{"formula": "F substitutional at the S site of freestanding single-layer 2H-WS2", "xc": "rev-vdW-DF2", "remark": "not checked against measurements", "formation energy when neutral (from F2 gas and α-S) [eV]": -0.06}